First-principles data

When the gas-phase oxidative addition of HF to Rh(acac) to give RhH(acac)F (acac: acetylacetonate) is calculated with ωB97M-V//ωB97X-D3(BJ) (remark: this method missed its lab check on activation energies; a ground state's spin is unsure), the ΔH‡(298 K) relative to separated reactants on the triplet surface is 62.0 kJ mol⁻¹. When the transition state of the gas-phase reaction MoH2Cp2 + Si(OOH)(OSiH3)3 → MoH(OOSi(OSiH3)3)Cp2 + H2 (singlet path; second reactant: a molecular model of a hydroperoxide; surface modeled: silica) is calculated with ωB97X-D3(BJ) (remark: another of the model's groups binds in the highest saddle, which may lie too low), the d(Mo–H) of the breaking bond is 2.39 angstrom, the Mayer bond order of the scissile molybdenum–hydrogen bond is 0.21, the d(H–O) of the breaking bond is 1.96 angstrom, the Mayer bond order of the scissile hydrogen–oxygen bond is 0.00, the length of the forming Mo–O bond is 2.78 angstrom and the Mayer bond order (MBO) of the Mo–O bond being formed is 0.14. When a substitutional manganese impurity at the tin site in rutile SnO2 (neutral, 3 unpaired electrons, 1e20 defects/cm³) is calculated with PBEsol (partly with r²SCAN force constants) + T-matrix and Boltzmann transport (remark: the same calculation in r2SCAN missed its lab check; leaves out scattering by the defect's spin or reorientation), the mean phonon-defect scattering rate τ⁻¹ at 1.5 THz from the force-constant perturbation V_K alone is 0.15 ns⁻¹, the mean phonon-defect scattering rate τ⁻¹ at 2 THz from the force-constant perturbation V_K alone is 0.68 ns⁻¹, the mean phonon-defect scattering rate τ⁻¹ at 3 THz from the force-constant perturbation V_K alone is 17 ns⁻¹, the mean phonon-defect scattering rate τ⁻¹ at 4 THz from the force-constant perturbation V_K alone is 30 ns⁻¹, the mean phonon-defect scattering rate τ⁻¹ at 6 THz from the force-constant perturbation V_K alone is 29 ns⁻¹ and the mean phonon-defect scattering rate τ⁻¹ at 8 THz from the force-constant perturbation V_K alone is 67 ns⁻¹. When a substitutional palladium impurity at the aluminum site in ordered In0.25Al0.75As (space group P-43m, no. 215) (an ordered alloy) is calculated with DD-RSH-CAM, the nearest-neighbour Pd–As distance, charge state +1 is 2.44 angstrom, the Δr(Pd) from the lattice site, q = +1 is 0.09 angstrom, the nearest-neighbour Pd–As distance, charge state 0 is 2.44 angstrom, the Δr(Pd) from the lattice site, q = 0 is 0.17 angstrom, the nearest-neighbour Pd–As distance, charge state -2 is 2.48 angstrom and the Δr(Pd) from the lattice site, q = -2 is 0.05 angstrom.